Rh5Zn, (101) slab, about 10 Å thick ({331} on the underlying cubic axes), with Ir for the outermost Rh / GGA-PBEsol / mean density of states in a window of roughly ±0.2 eV centred on E_F: 1.292 states/eV per atom
Zr3Fe2Cu, (110) slab, about 9 Å thick, with Au for the outermost Cu / SOGGA / mean density of states in a window of roughly ±0.2 eV centred on E_F: 0.837 states/eV per atom
ZrTa2C3 in I4/mmm, (001) surface, 20.3 Å film / r²SCAN+rVV10 / mean density of states in a window of roughly ±0.2 eV centred on E_F: 0.326 states/eV per atom
Mo2Ru4CuAl (11-20) surface in R-3m, 4.3 Å film / r²SCAN+D3(BJ)+SOC / mean density of states in a window of roughly ±0.2 eV centred on E_F: 0.889 states/eV per atom
La3Bi2Te (100) surface in Immm, 9.2 Å film / LDA / mean density of states in a window of roughly ±0.2 eV centred on E_F: 0.556 states/eV per atom
MgTiCuIn, (110) film, about 11 Å thick, with Sn for the outermost In / HSEsol / mean density of states in a window of roughly ±0.2 eV centred on E_F: 0.365 states/eV per atom / DOS spin polarization near E_F: -14.61 % / maximum local spin moment: 1.135 μ_B
BaHg2 (110) surface in Imma, 10.8 Å film / WC / mean density of states in a window of roughly ±0.2 eV centred on E_F: 0.609 states/eV per atom
Hf5Ru6Sn (001) surface in Immm, 20.4 Å film / N12 / mean density of states in a window of roughly ±0.2 eV centred on E_F: 0.382 states/eV per atom
IrRh2Al3 (101) surface in P4/mmm, 11.3 Å film / HSE12 / mean density of states in a window of roughly ±0.2 eV centred on E_F: 0.161 states/eV per atom
MgLaPdSi2 in I-4m2 / GGA-PBEsol / mean density of states in a window of roughly ±0.2 eV centred on E_F: 0.250 states/eV per atom / G_H: 64.53 GPa / Hill Young's modulus E_H: 160.0 GPa / elastic stiffness coefficient c11: 164.5 GPa / elastic stiffness coefficient c12: 70.42 GPa / elastic stiffness coefficient c13: 67.60 GPa
YNi2In in P63/mmc, (10-10) surface, 11.3 Å film / rMS-RPBEl / mean density of states in a window of roughly ±0.2 eV centred on E_F: 0.692 states/eV per atom
NiAgZn4 in C2/m / GGA-PBEsol / mean density of states in a window of roughly ±0.2 eV centred on E_F: 0.305 states/eV per atom
CuIn in I4/m / r²SCAN / mean density of states in a window of roughly ±0.2 eV centred on E_F: 0.334 states/eV per atom
Ag3Cu2Al3 (11-20) surface in R3m, 4.2 Å film / r²SCAN (remark: doubtful) / mean density of states in a window of roughly ±0.2 eV centred on E_F: 0.377 states/eV per atom
ThCr2Si2-type SmCo2Si2 (101) surface, 7.2 Å film / SOGGA / mean density of states in a window of roughly ±0.2 eV centred on E_F: 2.421 states/eV per atom / DOS spin polarization near E_F: 69.05 % / maximum local spin moment: 5.395 μ_B
Ti2Mo2Ru (110) surface in I4/mmm, 8.7 Å film / r²SCAN+D3(BJ)-ATM / mean density of states in a window of roughly ±0.2 eV centred on E_F: 0.687 states/eV per atom
La2ScZn (110) surface in P4mm, 10.0 Å film / r²SCAN+SOC / mean density of states in a window of roughly ±0.2 eV centred on E_F: 1.133 states/eV per atom
ZrPd4Al3 (10-10) surface in R-3m, 5.0 Å film / HSEsol / mean density of states in a window of roughly ±0.2 eV centred on E_F: 0.298 states/eV per atom
Pd2TeSe2S in P21, (100) surface, 18.3 Å film / rev-vdW-DF2 / mean density of states in a window of roughly ±0.2 eV centred on E_F: 0.381 states/eV per atom
TiZnGa, (11-20) slab, about 8 Å thick, with Al for the outermost Ga / HSE / mean density of states in a window of roughly ±0.2 eV centred on E_F: 0.446 states/eV per atom
Pd4Au3Al in I4/mmm, (100) surface, 6.1 Å film / WC / mean density of states in a window of roughly ±0.2 eV centred on E_F: 0.453 states/eV per atom
Rh2CoAl, (11-20) film, about 8 Å thick, with Ni for the outermost Al / GGA-PBEsol / mean density of states in a window of roughly ±0.2 eV centred on E_F: 1.378 states/eV per atom / DOS spin polarization near E_F: -18.39 % / maximum local spin moment: 1.722 μ_B
Hf5Se6Te4 in Cm, sheet, 2 layers / LDA / mean density of states in a window of roughly ±0.2 eV centred on E_F: 0.135 states/eV per atom
V3Mo8 in C2/m, (100) surface, 4.7 Å film / GGA-PBEsol / mean density of states in a window of roughly ±0.2 eV centred on E_F: 1.062 states/eV per atom
BaPd2GaSb (100) surface in P4/nmm, 9.3 Å film / HSE / mean density of states in a window of roughly ±0.2 eV centred on E_F: 0.405 states/eV per atom
PtAg, (110) film, about 8 Å thick ({100} on the underlying cubic axes) / rev-vdW-DF2 / mean density of states in a window of roughly ±0.2 eV centred on E_F: 0.738 states/eV per atom
Fe5Pt4Pd in P4/mmm / HSE03 / mean density of states in a window of roughly ±0.2 eV centred on E_F: 0.456 states/eV per atom / DOS spin polarization near E_F: -52.99 % / maximum local spin moment: 3.482 μ_B
MgLaCu in P-62m, (10-10) surface, 13.2 Å film / HSE / mean density of states in a window of roughly ±0.2 eV centred on E_F: 0.846 states/eV per atom
PtAg3 in R-3m, (11-20) surface, 4.2 Å film / r²SCAN / mean density of states in a window of roughly ±0.2 eV centred on E_F: 0.653 states/eV per atom
LaY2Sc2 (100) surface in P4/mbm, 9.1 Å film / r²SCAN / mean density of states in a window of roughly ±0.2 eV centred on E_F: 1.713 states/eV per atom
Zr2Zn2GaAl, (11-20) film, about 8 Å thick, with Mg for the outermost Al / MS0 / mean density of states in a window of roughly ±0.2 eV centred on E_F: 0.613 states/eV per atom
scandium monogermanide (ScGe) in I4_1/amd, (001) facet, 10.0 Å film / HSE / mean density of states in a window of roughly ±0.2 eV centred on E_F: 0.609 states/eV per atom